Simulation summary

LiLa2FeO6 (R-3), Sc substituting for La, 1 in 8 by PBEsol (remark: not the ground state) => net magnetic moment of the simulation cell (spin only) 12 μ_B, maximum atom-resolved spin moment 2.214 μ_B
MgIn2O4 (Imma), Ag substituting for Mg, 1 in 4 by PBEsol (remark: doubtful) => net magnetic moment of the simulation cell (spin only) 0.101 μ_B, maximum atom-resolved spin moment 0.046 μ_B
trigonal TiMn$_{2}$O$_{6}$ (No. 162), neutral O vacancy ($\mathrm{V_{O}}$), 27-atom cell by r²SCAN (remark: not the ground state) => net magnetic moment of the simulation cell (spin only) 20 μ_B, maximum atom-resolved spin moment 3.238 μ_B
orthorhombic K$_{2}$NaFeO$_{3}$ (No. 67), As atom occupying an O lattice site ($\mathrm{As_{O}}$) (next to 1 Fe), 1 in 12 by r²SCAN => net magnetic moment of the simulation cell (spin only) 1 μ_B, maximum atom-resolved spin moment 3.692 μ_B
Cs2Ag2TiS4 (P42/mcm), Nb substituting for Ti, 1 in 4 by PBEsol (remark: doubtful: the moment doesn't fit the electron count, so bands are partly filled on this k-mesh) => net magnetic moment of the simulation cell (spin only) 0.778 μ_B, maximum atom-resolved spin moment 0.299 μ_B
triclinic CuPbF$_{6}$ (No. 2), Al atom occupying a Cu lattice site ($\mathrm{Al_{Cu}}$), 1 in 4 by r2SCANh => net magnetic moment of the simulation cell (spin only) 2 μ_B, maximum atom-resolved spin moment 0.817 μ_B
In7Te10 (R32), Al substituting for Te (site 3 of 5), 1 in 20 by vdW-DF-cx => net magnetic moment of the simulation cell (spin only) 1 μ_B, maximum atom-resolved spin moment 0.530 μ_B
ZnGeO$_{3}$ ilmenite, Nb atom occupying a Zn lattice site ($\mathrm{Nb_{Zn}}$), 1 in 8 by PBEsol (remark: doubtful: the moment doesn't fit the electron count, so bands are partly filled on this k-mesh) => net magnetic moment of the simulation cell (spin only) 2.482 μ_B, maximum atom-resolved spin moment 1.171 μ_B
monoclinic InAlPAs (No. 8), neutral Al vacancy ($\mathrm{V_{Al}}$) (next to 1 As and 3 P), 36-atom cell by PBEsol (remark: doubtful) => net magnetic moment of the simulation cell (spin only) 0.460 μ_B, maximum atom-resolved spin moment 0.076 μ_B
tetragonal Al$_{5}$P$_{2}$Sb$_{3}$ (No. 119), neutral Al-on-Sb antisite ($\mathrm{Al_{Sb}}$) (site 2 of 2), 50-atom cell by PBEsol => net magnetic moment of the simulation cell (spin only) 2 μ_B, maximum atom-resolved spin moment 0.311 μ_B
trigonal RuRhCoAl (No. 156), neutral N interstitial ($\mathrm{N_{i}}$), 36-atom cell by HSE06 => net magnetic moment of the simulation cell (spin only) 26.81 μ_B, maximum atom-resolved spin moment 2.393 μ_B
delafossite CuAlO2 (R-3m), Be substituting for Al, 1 in 7 by LDA => net magnetic moment of the simulation cell (spin only) 0.998 μ_B, maximum atom-resolved spin moment 0.119 μ_B
triclinic ZnN$_{6}$ (No. 1), neutral Ag interstitial ($\mathrm{Ag_{i}}$), 28-atom cell by r²SCAN => net magnetic moment of the simulation cell (spin only) 1 μ_B, maximum atom-resolved spin moment 0.125 μ_B
InSb, Rh atom occupying an In lattice site ($\mathrm{Rh_{In}}$), 1 in 16 by PBEsol+U+SOC (remark: doubtful) => net magnetic moment of the simulation cell (spin only) 0.880 μ_B, maximum atom-resolved spin moment 0.274 μ_B, highest atom-resolved orbital moment m$_{L}$ in absolute value 0.069 μ_B
orthorhombic TaVO$_{5}$ (No. 62), Ge atom occupying an O lattice site ($\mathrm{Ge_{O}}$) (site 3 of 4), 1 in 20 by PBEsol+SOC => net magnetic moment of the simulation cell (spin only) 1.997 μ_B, highest atom-resolved orbital moment m$_{L}$ in absolute value 0.082 μ_B
clinopyroxene CoGeO$_{3}$, Al atom occupying a Ge lattice site ($\mathrm{Al_{Ge}}$), 1 in 8 by r2SCAN+rVV10 => net magnetic moment of the simulation cell (spin only) 25 μ_B, maximum atom-resolved spin moment 2.760 μ_B